First-principles data

At the PBEsol ΔSCF on r²SCAN geometries level, a Be_Ga-Be_i pair in GaN (charge +1, atom: Be with 4 N at 1.67 to 1.86 Å, 1 Be at 1.90 Å and 3 Ga at 2.31 to 2.41 Å, part of the defect) (remark: such values missed their lab check, which had only other elements) shows a Be 1s core-level binding energy shift relative to substitutional Be on the Ga site in charge state -1 of 1.78 eV.